Computed values

When W diffusion along the coincidence interface of Rh(111) with Ta-terminated WC-type TaN(0001) (surface cell ratio 16:13, misorientation 13.9°, ε1 = 1.5% and ε2 = 1.5% in TaN) is calculated with PBEsol (remark: the same calculation in r2SCAN missed its lab check; an idealized interface; metastable, as the host can rebuild around the defect), the E(W_Rh + V_Rh pair) − E(most stable W state there) is 1.44 eV.